## ordered Hg0.25Zn0.75S0.5Se0.5 (Amm2, no. 38), +2% biaxial strain in the (010) plane
PBEsol results
maximum distance from Se to its first-shell neighbors: 2.611 Å
strain along the (010) plane normal: -1.597 %

## TaPtSe4 (C2/c, no. 15), +0.75% uniaxial strain along [010]
PBE+D3(BJ) results
maximum distance from Se to its first-shell neighbors: 2.663 Å
average strain perpendicular to the loading direction: -0.282 %

## ordered PbS0.25Se0.25Te0.5 (Pmm2, no. 25)
r²SCAN results
maximum distance from Se to its first-shell neighbors: 3.180 Å

## ordered In0.5Al0.5S0.75Se0.25 (Pm, no. 6), +0.75% biaxial strain in the (010) plane
PBEsol results
maximum distance from Se to its first-shell neighbors: 2.678 Å
strain along the (010) plane normal: -0.294 %